Q: What does r²SCAN give for a H interstitial defect (Hᵢ) in Ni₂Tb₅Sb (#140) (remark: 4f moments left out)?
A: The binding energy of a single interstitial H atom is 1.07 eV, the volume occupied by a single inserted H atom is 1.8 Å3 and the net spin moment change of the simulation cell after inserting one hydrogen atom is 0.00 μ_B.